First-principles data

Within LAK + Landauer transport, interstitial C at the asymmetric 52.2° grain boundary (3 -4 0)/(2 -11 10) (Σ75) in bcc Mo (site ranked 3 of 140 from the most stable by a learned potential, 0.67 solute atoms per nm²) (remark: the same calculation in r2SCAN missed its lab check on pure metals' clean boundaries) is found to have a specific resistance added to the clean boundary's of 0.023 fΩ m², a specific resistance of 1.02 fΩ m², a mean electron reflection probability (incident from the (3 -4 0) grain) of 54.1 %, a mean electron reflection probability (incident from the (2 -11 10) grain) of 53.4 % and a Landauer conductance per area of 0.5257 ×10¹⁵ S/m². The reaction Ru(cymene)(chd) → Ru(cymene)* + chd (with one of the surface's OH pulled off it and onto the Ru in the product's settled form; Ru(cymene)(chd) = (1,3-cyclohexadiene)(p-cymene)ruthenium) on OH-covered Cu2O(100) (5.6 bridging OH per nm²), a model for native Cu oxide (1.43 nm² slab cell, gas phase at 10 Pa) was studied in transition-state theory on r2SCAN+rVV10 (remark: this method missed its lab check on sticking probabilities; a higher saddle may lie on the way; a lower path may exist; the saddle may be that of another motion; with estimated vibrations), where its log10 of the reverse rate constant in s⁻¹ (250 °C) equals 1.4 and its log10 of the reaction probability per collision (250 °C) equals -19.7. the gas-phase dissociative ionization e⁻ + CH3CF2 → CH3CF + F⁺ + 2 e⁻ (parent molecule: 1,1-difluoroethyl radical) was studied in PBE0-D3(BJ)//ωB97X-D3(BJ) (remark: not checked against measurements), where its thermochemical threshold energy at 0 K equals 22.29 eV. An O atom (bonded to C, and to Hf of the surface) of intact adsorbed HCOOH on hydroxylated (-111) surface of monoclinic HfO2 with 2.3 terminal and 2.3 bridging OH groups per nm² (adsorption density 0.76 nm⁻²) was studied in HSE06 ΔSCF on r2SCAN+rVV10 geometries (remark: not checked against measurements; at best metastable, as a reacted form is lower), where its core-level O 1s binding-energy shift (relative to O bonded to C in gaseous HCOOH) equals -1.02 eV. Within PBE0-D3(BJ)//ωB97X-D3(BJ), the gas-phase dissociation BMe(NMe3) → B(NMe3) + CH3 (remark: not checked against measurements) is found to have a bond dissociation energy at 0 K of 3.47 eV. Within RPBE, CsCl-type OsSi (remark: not checked against measurements) is found to have a ballistic conductance per area (across the (001) plane) of 0.464 ×10¹⁵ S/m², a ballistic conductance per area (across the (110) plane) of 0.493 ×10¹⁵ S/m², a ballistic conductance per area (across the (111) plane) of 0.508 ×10¹⁵ S/m² and a ballistic conductance per area (mean over all planes) of 0.491 ×10¹⁵ S/m². oxygen-deficient ZrO2 in the antipolar Pbca phase, with 3.12% of oxygen sites empty and no charge compensation (σ = 0, Zr32O62 supercell) was studied in r2SCAN+rVV10 (remark: not checked against measurements), where its energy relative to the polar Pca21 phase equals -16.1 meV per formula unit. a free-standing α-Al2O3(10-10) slab (corundum, R-3c) with 12 cation layers (3 oxygen per 62 Å² of each face exchanged for 2 fluorine apiece, indices for lattice parameters 4.8, 4.8 and 13.0 Å) was studied in r2SCAN+rVV10 (remark: not checked against measurements), where its mean bond length of F bound to 1 cation (at the surface) equals 1.66 Å, its mean Bader charge of F bound to 1 cation (at the surface) equals -0.85 e, its mean bond length of F bound to 2 cations (at the surface) equals 1.84 Å, its mean Bader charge of F bound to 2 cations (at the surface) equals -0.87 e, its mean bond length of O bound to 3 cations (at the surface) equals 1.82 Å and its mean Bader charge of O bound to 3 cations (at the surface) equals -1.63 e. beta-MoNi4 (at the r2SCAN equilibrium geometry) was studied in r2SCAN with spin–orbit coupling + Boltzmann transport with a constant relaxation time (remark: the same calculation in r2SCAN missed its lab check on Hall coefficients for a constant mean free path), where its ordinary weak-field Hall coefficient at 295 K (negative if electron-like) (field along a) equals 3.41 ×10⁻¹⁰ m³/C, its ordinary weak-field Hall coefficient at 295 K (negative if electron-like) (field along c) equals 0.629 ×10⁻¹⁰ m³/C and its ordinary weak-field Hall coefficient at 295 K (negative if electron-like) (averaged over directions) equals 2.48 ×10⁻¹⁰ m³/C. gaseous WClBr⁻ (sextet, anion of: bromochlorotungsten) was studied in r2SCAN-D4//ωB97X-D3(BJ) (remark: a ground state's spin is unsure; the ion may have a lower form), where its electronic energy of the quartet relative to the sextet equals 0.52 eV. Bis(acetylacetonato)dicarbonylruthenium adsorbed on a full inhibitor layer of aniline (bound by aniline → C6H6N* + ½ H2; 1.9 per nm²) on bare (0001) face of ruthenium (1.57 nm² slab cell, gas phase at 10 Pa) was studied in transition-state theory on rev-vdW-DF2//r2SCAN+rVV10 (remark: not checked against measurements; with estimated vibrations), where its log10 of the equilibrium fractional coverage by the intact molecule, ignoring reactions (250 °C) equals 0.0. A surface Ga atom (bonded to 3 N, and to O of the adsorbate; 0.1 Å below the adsorbate-free surface's top heavy atom) beside reacted MoO2Cl2 (split into ClMoO2 (on Ga and N) and Cl (on Ga)) on bare GaN (10-10) substrate (adsorption density 1.01 nm⁻²) was studied in HSE06 ΔSCF on r2SCAN+rVV10 geometries (remark: its lab check passed, but had no case like this; other products may be lower), where its core-level Ga 2p3/2 binding-energy shift (relative to the substrate's own line) equals 0.29 eV. Within r2SCAN-D4//ωB97X-D3(BJ), gaseous LiCp (name: (cyclopentadienyl)lithium) (remark: not checked against measurements) is found to have a vertical ionization energy of 7.94 eV and an adiabatic ionization energy of 7.49 eV. Fd-3m Ge_(1−x)N_x with x = 0.781% (3.4×10²⁰ substitutional N atoms per cm³) (neutral dopants arranged periodically, fixed undoped r2SCAN cell, without spin-orbit interaction, Ec evaluated at L) was studied in r²SCAN (remark: not checked against measurements), where its computed mean energy of the impurity band in the gap (above the valence band edge) equals 0.19 eV, its computed bottom of the impurity band in the gap (above the valence band edge) equals -0.04 eV, its computed top of the impurity band in the gap (above the valence band edge) equals 0.35 eV, its filling of the impurity band in the gap equals 50 %, its share on N of the impurity band in the gap equals 10 % and its share on N's neighbors of the impurity band in the gap equals 27 %. Within r2SCAN+rVV10, the reaction Ru(tmm)(CO)3 → Ru(tmm)(CO)2* + CO (Ru(tmm)(CO)3 = tricarbonyl(trimethylenemethane)ruthenium) at a full inhibitor layer of acetic acid (bound by AcOH + OH* → C2H3O2* + H2O; 4.1 per nm²) on amorphous TiO2 film surface with an areal OH density of 4.1/nm² (A = 1.46 nm² per cell) (remark: an unconfirmed saddle; one patch of a glass that a learned potential made) is found to have a Bader charge of the reacting O atom at the transition state of -1.04 e, a Bader charge of the reacting Ru atom at the transition state of 0.88 e and a Bader charge of the reacting C atom at the transition state of 1.17 e. H abstraction from AlH(N(CH3)3)* by the Cu(111) surface giving Al(N(CH3)3)* + H* was studied in rev-vdW-DF2 (remark: this method puts whole depositions too far uphill), where its reaction energy (each species adsorbed separately) equals 0.10 eV. The band of the bend of CH bonded to two C (mixed with the rock of CH3 bonded to O; the 2nd highest in wavenumber of 7 such; 2 modes per cell) at the reacting site after the step O-H* + SiPh(OMe)3 → O-SiPh(OMe)2* + MeOH on low-cristobalite SiO2(101) (single-silanol coverage: 4.9 nm⁻²) (in-plane cell area of 1.6 nm²) was studied in GGA-PBEsol (remark: not checked against measurements; the product may have lower forms), where its infrared intensity (per cell, field normal to the surface) equals 6.0 km/mol. scandium replacing aluminum paired with a vacancy of nitrogen at the 180-degree domain wall on (10-10) in wurtzite AlN (zigzag 180° wall of IDB* type, supercell charge +1, defect coordinates (0.333, 0.667, 0), (-0.333, 0.333, 0) in the cell of the non-polar parent, A = 185 Å² per defect) was studied in PBEsol on r2SCAN+rVV10 geometries (remark: not checked against measurements; uncorrected for its images' field, which can attract the wall), where its binding energy to the wall (positive if they attract) equals 0.329 eV and its size of its energy difference between the two domains equals 0.000 eV. the aqueous cleavage of the Ga-N bond of [Ga(OH)3-NH2]⁻ (a cluster model of GaN in an alkali) by F⁻ (3 further explicit waters, etchant at 1 mol/L, a path on which the metal first binds the new group) was studied in PBE0-D3(BJ)/SMD//B3LYP-D4 (remark: this method missed its lab check; continuum solvation is poor at so high a charge; the metal has fewer neighbors than in many solids, so may react far more easily than its film; the metal may hold too few waters; ωB97M-V's barriers on metals are below measured ones), where its Gibbs energy barrier at 25 °C (largest rise from the reactants or any minimum reached first) equals 43.6 kJ/mol and its log10 of the Eyring rate per bond in s⁻¹ (25 °C, 1 mol/L of etchant) equals 5.1. Within scalar-relativistic r2SCAN, a pair of neutral Tc and Os atoms in vacuum (lowest electronic state found, interaction energy divided by the bare nuclear Coulomb repulsion) (remark: not checked against measurements) is found to have a screening function (0.35 Å apart) of 0.0808, a screening function (0.4 Å apart) of 0.0633, a screening function (0.45 Å apart) of 0.0495, a screening function (0.5 Å apart) of 0.0388, a screening function (0.6 Å apart) of 0.0250 and a screening function (0.7 Å apart) of 0.0167. YCuIn (P-62m) was studied in r²SCAN, where its lattice constant a equals 7.458 Å and its lattice constant c equals 3.911 Å. Cu single atom + 21.8° 5/7 tilt GB (N-N bonds) in free-standing h-BN monolayer (at the first-order saddle point of the penetration path) was studied in r2SCAN+rVV10, where its height above the sheet's mid-plane equals 0.49 Å, its Bader charge of Cu equals 0.72 e, its Hirshfeld moment of Cu equals 0.24 μB, its net spin moment equals 1 μB, its shortest Cu-N distance equals 1.80 Å and its shortest Cu-B distance equals 2.01 Å. the reaction Sc(acac)3* → Sc(CH3C(O)CHC(CH2)O)(acac)2* + H* on Al/Sc-terminated Al3Sc(111) (acac: acetylacetonate) was studied in r2SCAN+rVV10//rev-vdW-DF2 (remark: this method puts whole depositions too far uphill), where its reaction energy (each species adsorbed separately) equals -0.20 eV. Within LAK on r2SCAN geometries, a Zn atom (neighbours O at 1.87, 1.97 and 1.99 Å; H at 1.91 Å; nearest metal In at 3.02 Å; 1.91 Å from the defect) at an O vacancy holding one H (charge +1; as H on metal; the missing O was bonded to 3 In and 1 Zn; nearest metals Zn at 2.0 Å, In at 2.2 Å, In at 2.5 Å, In at 2.5 Å and In at 3.6 Å) in amorphous In-Ga-Zn-O (In:Ga:Zn = 3:1:2) (remark: such values missed their lab check; a learned potential made the glass; the sign means little, as η is near 1) is found to have a quadrupole coupling C_Q of ⁶⁷Zn of 34.9 MHz and a field-gradient asymmetry η of 0.93. gaseous HfCl3 (name: hafnium trichloride) was studied in B2GP-PLYP-D3(BJ)//ωB97X-D3(BJ) (remark: not checked against measurements), where its vertical ionization energy equals 8.01 eV, its adiabatic ionization energy equals 7.75 eV, its vertical electron affinity equals 1.31 eV, its adiabatic electron affinity equals 1.33 eV and its anion vertical detachment energy equals 1.43 eV. Within r2SCAN+rVV10, Y-doped layered hexagonal GaN (8.33% of cation sites, layers held flat) (cell and ions relaxed to zero stress, single Ga44Y4N48 SQS cell) is found to have a volume per cation site of 23.07 Å³ and a c/a ratio of 1.400. the aqueous cleavage of the Si-O bond of Si(OPO(OH)2)(OSiH3)2-OSiH3 (a cluster model of SiO2) by F⁻ (3 additional explicit H₂O, etchant at 1 mol L⁻¹, associative reaction path) was studied in B3LYP-D4/C-PCM (remark: this method missed its lab check), where its Gibbs energy rise at 25 °C (between the two points that set ωB97M-V's barrier) equals 19.2 kJ/mol. Within B2GP-PLYP-D3(BJ)//ωB97X-D3(BJ), the dissociative attachment process e + CClBr2I → Br + CClBrI⁻ in the gas phase (remark: not checked against measurements) is found to have a thermochemical threshold energy at 0 K of 0.01 eV. Within scalar-relativistic CCSD(T), a pair of neutral As and Sn atoms in vacuum (CM-frame energies, classical scattering off the repulsive wall of the lowest electronic state found) (remark: not checked against measurements) is found to have a momentum-transfer cross section (at 100 eV) of 4.64 Å² and a momentum-transfer cross section (at 300 eV) of 2.98 Å². Within RPBE//rev-vdW-DF2, the reaction Ti(C6H6)* → Ti* + C6H6* on Si-terminated C49-TiSi2(021) (axes a < c < b) (remark: this method puts whole depositions too far uphill) is found to have a reaction energy (each species adsorbed separately) of 1.28 eV. Hf0.5Zr0.5O2 (polar orthorhombic Pca2₁) doped with Y on 6.25% of the cation sublattice and charge-balanced by vacancies on 1.56% of O sites ((111) layer strained biaxially by -1%, random alloy modelled by a single Hf15Zr15Y2O63 SQS, no domain walls, long axis as 1 and polarization direction as 3, fluorite taken as the nonpolar reference) was studied in r²SCAN (remark: not checked against measurements), where its piezoelectric constant d33,f of a clamped film (along its normal) equals -2.73 pm/V. Ir(C2H5)(CO)3(ads) → Ir(CO)3(ads) + C2H5(ads) on mixed-terminated (Al/Ir) IrAl(110) was studied in harmonic transition-state theory on RPBE//rev-vdW-DF2, where its log10 of the forward rate constant in s⁻¹ (200 °C) equals -0.8, its log10 of the forward rate constant in s⁻¹ (300 °C) equals 1.5, its log10 of the forward rate constant in s⁻¹ (400 °C) equals 3.1 and its log10 of the backward rate constant in s⁻¹ (300 °C, per site at unit coverages) equals -0.9.